DFT results

[PBEsol on HSE06 geometries] c-boron nitride, carbon atom occupying a boron lattice site, charge 0, spin 1/2, about C3v symmetry, nucleus: B with 4 N at 1.49 to 1.58 Å, 2.82 Å from the atom with the most spin, mean of 3 alike (remark: this charge is never the stable one): ¹¹B isotropic HFCC = -4.64 MHz, ¹¹B anisotropic hyperfine constant b (A∥ = a + 2b) = 1.08 MHz, CQ(¹¹B) = -0.73 MHz, atomic spin population (Voronoi partitioning) = 0.005 electrons